First-principles data

r²SCAN+SOC predicts that BaGe2P2 in P42mc has an energy separation of the spin-split valence bands of 0.00 meV and a spin-orbit-induced spin splitting in the conduction band of 6 meV.
r²SCAN+SOC predicts that K2ZnSnSe4 in I-42m, #121 has an energy separation of the spin-split valence bands of 0.00 meV and a spin-orbit-induced spin splitting in the conduction band of 0.00 meV.
r²SCAN+SOC gives Ca2Hf7O16 in R-3, #148 an energy separation of the spin-split valence bands of 0.00 meV, a spin-splitting coefficient α_VB of 0.00 eV Å, a spin-orbit-induced spin splitting in the conduction band of 0.00 meV and a linear spin-splitting coefficient of the conduction band of 0.00 eV Å.
r²SCAN+SOC predicts that Ba2CaSnTe4 in P2/m, #10 has an energy separation of the spin-split valence bands of 0.00 meV, a spin-splitting coefficient α_VB of 0.00 eV Å, a spin-orbit-induced spin splitting in the conduction band of 0.00 meV and a linear spin-splitting coefficient of the conduction band of 0.00 eV Å.
r²SCAN+SOC gives C7H10N2O2 in P-1, #2 an energy separation of the spin-split valence bands of 0.00 meV, a spin-splitting coefficient α_VB of 0.00 eV Å, a spin-orbit-induced spin splitting in the conduction band of 0.00 meV and a linear spin-splitting coefficient of the conduction band of 0.00 eV Å.
r²SCAN+SOC gives SbI3Br2Cl6 in P-1, #2 an energy separation of the spin-split valence bands of 0.00 meV, a spin-splitting coefficient α_VB of 0.00 eV Å, a spin-orbit-induced spin splitting in the conduction band of 0.00 meV and a linear spin-splitting coefficient of the conduction band of 0.00 eV Å.
r²SCAN+SOC gives Na2Lu(CO3)(PO4) in P2_1/m, #11 an energy separation of the spin-split valence bands of 0.00 meV, a spin-splitting coefficient α_VB of 0.00 eV Å, a spin-orbit-induced spin splitting in the conduction band of 0.00 meV and a linear spin-splitting coefficient of the conduction band of 0.00 eV Å.
r²SCAN+SOC predicts that Rb3GaSe3 in C2/m, #12 has an energy separation of the spin-split valence bands of 0.00 meV, a spin-splitting coefficient α_VB of 0.00 eV Å, a spin-orbit-induced spin splitting in the conduction band of 0.00 meV and a linear spin-splitting coefficient of the conduction band of 0.00 eV Å.
r²SCAN+SOC predicts that HgGa2O4 in Fd-3m, #227 has an energy separation of the spin-split valence bands of 0.00 meV, a spin-splitting coefficient α_VB of 0.00 eV Å, a spin-orbit-induced spin splitting in the conduction band of 0.00 meV and a linear spin-splitting coefficient of the conduction band of 0.00 eV Å.
r²SCAN+SOC gives BaAg2TiF8 in P2/m an energy separation of the spin-split valence bands of 0.00 meV, a spin-splitting coefficient α_VB of 0.00 eV Å, a spin-orbit-induced spin splitting in the conduction band of 0.00 meV and a linear spin-splitting coefficient of the conduction band of 0.00 eV Å.
r²SCAN+SOC predicts that BaGa4Se7 in Pc has an energy separation of the spin-split valence bands of 6 meV, a spin-splitting coefficient α_VB of 0.16 eV Å, a spin-orbit-induced spin splitting in the conduction band of 0.00 meV and a linear spin-splitting coefficient of the conduction band of 0.10 eV Å.
r²SCAN+SOC gives Cs2LiAlH6 in P-3m1, #164 an energy separation of the spin-split valence bands of 0.00 meV, a spin-splitting coefficient α_VB of 0.00 eV Å, a spin-orbit-induced spin splitting in the conduction band of 0.00 meV and a linear spin-splitting coefficient of the conduction band of 0.00 eV Å.